Computed values

## (10-12) W5Si3N surface (space group P6_3/mcm)
DFT (r2SCAN) results
surface energy: 1.75 J/m²